bare ruthenium (0001) substrate, band of the Ru-O stretch of O bonded to C and Ru (2 modes per cell) at the reacting site before the step W(CO)5* → W(CO)4* + CO* (earlier: W(CO)6 dissociates at its bond to CO), 1.0 nm² supercell by r2SCAN+rVV10 (remark: not checked against measurements) → infrared band strength per cell for out-of-plane polarisation 1.1 km/mol
α-cristobalite SiO2(101) with 4.9 single silanols per nm², band of the Si-O stretch of O bonded to Ru and Si (one mode per cell) at the reacting site after the step O-Ru(C5H5)* + H2O → O-Ru(OH)* + CpH (earlier: RuCp2 binds at O-H and loses Cp as CpH), 1.6 nm² cell by DFT-PBEsol (remark: such values missed their lab check in r2SCAN+rVV10; the product may have lower forms) → harmonic frequency 956 1/cm
amorphous InGaZnO4 network, reaction In-O + HF → In-F + H-O of one molecule with one In-O bond, one 2.2 Å bond, chosen for its low-lying saddle point, between the attacked In (bonded to 5 O) and the leaving O (bonded to 2 Zn and 2 In, at 103°, 104° and 105° to the bond) by r2SCAN+rVV10 (remark: this method missed its lab check on reaction energies; a learned potential made the glass; other bonds change too; the search is unsure in glasses with a metal; the molecule falls apart with no barrier; includes a lasting rearrangement of the glass) → overall reaction energy from the free gas molecule and guest-free glass to the product (negative if downhill) -1.19 eV
amorphous Si3N4 surface terminated with 4.3 NH2 and 4.3 NH groups per nm², band of the Si-N stretch of NH bonded to Hf and Si (mixed with the bend of NH bonded to Hf and Si; one mode per cell) at the reacting site after the step N-H* + HfCl4 → N-HfCl3* + HCl, 1.2 nm² supercell by rev-vdW-DF2 (remark: such values missed their lab check in r2SCAN+rVV10; one small patch, and a learned potential made the glass; the product may have lower forms) → harmonic frequency 850 1/cm
amorphous HfO2 on amorphous Al2O3, O atom (bonded to 1 Al at 1.74 Å and 2 Hf at 1.99 to 2.76 Å; 3.2 Å from the defect's centre; 1.3 Å into the amorphous Al2O3 from the interface) at an O vacancy (charge -2; 0.5 Å into the amorphous Al2O3 from the interface) in a stack by HSE06 ΔSCF (remark: atoms' shifts narrowly missed their lab check; one small model of the interface) → O 1s BE shift (reference: mean peak position inside the amorphous Al2O3, defect absent) -1.13 eV
amorphous mixed oxide of indium, gallium and zinc in the atomic proportions 3:1:1, O atom (bonded to 3 In and 1 Ga at 1.82 to 2.39 Å), defect-free, melt-quenched sample 8 by LAK on r2SCAN geometries (remark: such values missed their lab check; a learned potential made the glass) → nuclear quadrupole coupling constant C_Q of ¹⁷O -2.27 MHz
SiHCl3* → SiHCl2* + Cl*, Co/Si-terminated CoSi(100), 1.3 iPr-amd nm⁻² precoverage, 1.56 nm² cell, iPr-amd: N,N'-diisopropylacetamidinate by optB88-vdW//rev-vdW-DF2 (remark: the same calculation in rev-vdW-DF2 missed its lab check on clean surfaces' barriers; the saddle is mainly another motion than the bond's breaking) → ETS − EIS, with the adsorbed reactant as initial state 0.17 eV, ETS − E(separately adsorbed products) 1.66 eV
As vacancy near the Al2O3/GaAs(001) interface with As termination, 6.5 Å into the GaAs from interface 1, the upper As-terminated (001) face of GaAs against Al2O3, at a site bonded to 4 Ga by HISS (remark: one site in one model; the defect moves or rebonds away from this site; not converged with the cell's size; the same calculation in HSE06 missed its lab check) → (-1/-3) charge transition level above the VBM of GaAs 0.96 eV
aqueous conversion of [ScCl(H2O)5]²⁺ (octahedral, singlet) to [ScCl(H2O)7]²⁺ (square antiprismatic, singlet), balanced with H2O(l) by r2SCAN-D4/SMD//B3LYP-D4 with no outer waters (remark: not checked against measurements) → Gibbs energy change under standard-state conditions at 25 °C 15.1 kJ/mol
O vacancy with 2 N in place of 2 O beside it near the interface of amorphous Al2O3 on β-Ga2O3(-201), β-Ga2O3, 1.1 Å from interface 1 by HISS (remark: one site in one model; shallow levels aren't counted; involves a charge at which two N have bonded as N2 or its anion; the defect moves or rebonds away from this site; includes a wider rearrangement of the stack; a broken-symmetry spin state) → favored defect charge state with the Fermi level at EV of β-Ga2O3 6 e, lowest-formation-energy charge state, EF at CBM of β-Ga2O3 -2 e
clean m-ZrO2(-111), surface Zr atom (bonded to 6 O, and to N of the adsorbate; 1.4 Å below the adsorbate-free surface's top heavy atom) beside intact adsorbed NF3, areal coverage of 0.75 per square nanometer by r2SCAN+rVV10 (remark: at best metastable, as a reacted form is lower) → Zr-O bond length (min) 2.07 angstrom, largest bond length d(Zr–O) 2.16 angstrom, r(Zr_surf–N_ads) 2.66 angstrom
Mo3 Si1 [Pm-3n, #223], interstitial In diffusion by DFT-r2SCAN → QB(In, TS) from Bader charge analysis -0.31 e, m_In at the TS 0 μB, transition-state relaxation volume 31.0 Å3, minimum In-Si distance at the transition state 2.25 angstrom, minimum In-Mo distance at the transition state 2.44 angstrom
Al1 N1, Ga_Al–N_i pair, lowest-energy configuration for each charge state by DD-r2SCAN (remark: not checked against measurements) → relaxation volume in charge state +3 with the Fermi level at the valence band maximum 16.3 Å3, V_rel (q = +3, EF = CBM) 37.4 Å3, slope of defect formation energy vs. (001) biaxial tensile strain, charge state +3, Fermi level at VBM -65 meV/%, strain sensitivity of the defect formation energy under [100] uniaxial tensile stress, signed minimum over orientations (q = +3, Fermi level at VBM) -27 meV/%, maximum strain derivative of the defect formation energy over orientations, uniaxial tension along [100], charge state +3, Fermi level at the VBM -16 meV/%
bare Ni(111) slab, C atom (in C6H18N3Ti; bonded to 3 H and N; one of 6 alike) of the adsorbed product of the step Ti(NMe2)4 → Ti(NMe2)3* + NMe2*, areal coverage of 1.20 per square nanometer by r2SCAN ΔSCF on r2SCAN+rVV10 geometries (remark: not checked against measurements; the product may have lower forms; the hole is probably overscreened in this small cell; a charge-transfer final state, so the main line may lie higher) → core-level C 1s binding-energy shift (relative to C bonded to 3 H and N in gaseous Ti(NMe2)4, a mean over 8 such atoms, after adding the adsorbate-free surface's work function) 0.18 eV, final-state (screening) part of the C 1s shift (relative to C bonded to 3 H and N in gaseous Ti(NMe2)4, a mean over 8 such atoms, after adding the adsorbate-free surface's work function) -1.40 eV
wurtzite ZnO(10-10) face after fluorination to 11.9 F atoms per nm², C atom (in C3H9Si; bonded to 3 H and Si; one of 3 alike) of reacted SiMe3Cl (split into C3H9Si (on F) and Cl (on Zn)), areal coverage of 0.75 per square nanometer by r2SCAN ΔSCF on r2SCAN+rVV10 geometries (remark: not checked against measurements; the surface is metastable, as it has a lower form; other products may be lower) → shift of the carbon 1s binding energy from that of carbon bonded to 3 H and one Si in trimethylsilyl chloride vapour -0.17 eV, ground-state (initial-state) contribution to the C 1s binding-energy shift relative to C bonded to 3 H and Si in gaseous SiMe3Cl 0.63 eV, core-hole screening contribution to the carbon 1s shift relative to C bonded to 3 H and Si in gaseous Me3SiCl -0.80 eV
clean GaN (10-10), reaction NH3(g) → NH2* + H* (dissociative adsorption; NH2 goes to the B atom and H to the N atom) at two bonded surface atoms (bare B and bare N), surface cell area 1.32 nm² by ωB97M-V//r2SCAN+rVV10 (remark: not checked against measurements) → energy of reaction, from isolated reactants to product -1.23 eV
Nb1 Si2 [P6222, #180], bound P–vacancy pair, with the vacancy on the Nb site,, P in V_Nb (4 Nb, 9 Si nearby), displaced host Si, solution energy with vacancy formation, P from PH3, H2 released, μ_Nb = elemental Nb by DFT-r2SCAN (remark: not checked against measurements) → solution energy E_sol excluding zero-point energy 4.69 eV, zero-point-corrected energy of solution ΔE_sol 4.49 eV
ZnTe [F-43m], interstitial Cr by DFT-HSE06 (remark: the guest may have taken a host atom's site) → shortest Cr–Zn separation, defect charge -1 2.59 angstrom
indium interstitial near the heterointerface of an amorphous Al2O3 film on amorphous InGaZn4O7, 6.4 Å into the amorphous InGaZn4O7 from interface 1, bonded to 5 O at charge +3 by HISS (remark: one site in one model; shallow levels aren't counted; includes a wider rearrangement of the stack; the defect moves or rebonds away from this site) → charge state stable throughout the band gap of amorphous InGaZn4O7 3 e
pristine α-Al2O3(1-102), ordered monolayer of the sulfonic acid C10H5F17O3S (R-SO3H → RSO3* + H*, R = 1H,1H,2H,2H-perfluorodecyl, H* on a surface anion), 2.05 molecules/nm², 1 per cell by BEEF-vdW on rev-vdW-DF2 geometries (remark: this kind of calculation missed its lab check; such changes were mostly too negative) → Φ_coated − Φ_uncoated (step in E_vac at zero band bending) 0.12 eV
reaction [Fe(C3H4N2)(H2O)5]²⁺ + C3H4N2 ⇌ [Fe(C3H4N2)2(H2O)4]²⁺ + H2O in aqueous solution, ligand, in any protonation state: pyrazole by r2SCAN-D4/SMD//B3LYP-D4 with 12 explicit outer waters (remark: the same calculation in ωB97M-V/SMD missed its lab check; the method's mean absolute error on like measurements is 2.9 log units) → binding constant expressed as log10 K at 25 °C -0.2
Rh(PF3)* dissociation to Rh* + PF3* on the Al/Rh-terminated (110) surface of RhAl with a precoverage of 4.0 Al(CH3) per nm², 1.01 nm² surface supercell by rev-vdW-DF2 → dTS(Rh-P), breaking bond 2.54 angstrom, absolute value of the transition-state imaginary frequency, frozen slab 36 1/cm, net QTAIM charge on the adsorbate in the transition state -2.06 e, ZPE correction to Ea,fwd -0.05 eV
amorphous Hf2Si2O5N2 network, one N2 molecule, at rest in the lowest-energy site of one cell, centered 2.4 Å from the nearest atom of the pristine glass, shortest contact N–Hf 2.51 Å by r2SCAN+rVV10 (remark: a learned potential made the glass) → q_Bader(molecule) -0.05 e, molecular bond length 1.113 angstrom, maximum atomic displacement of the glass 0.27 angstrom, glass-network distortion energy ΔE_dist 0.26 eV
one He atom on free-standing monolayer 1H-MoS2 with a vacancy of one Mo and all its six S neighbours, in the physisorbed state by HSE06-D3(BJ) on r2SCAN+rVV10 geometries → magnetic moment from the integrated net spin density 6 μB, μ_anti,max (PAW sphere) 0.20 μB, magnitude of the largest atomic moment in its PAW sphere 1.12 μB, calculated band gap at Γ for a periodic sheet of 74 atoms 0.70 eV